Computed values

| formula | space group | method | shear modulus G [GPa] | elastic modulus (E) [GPa] |
|---|---|---|---|---|
| La3Ce4Th4 intermetallic | No. 139 | DFT-r2SCAN | 28.1 | 67.6 |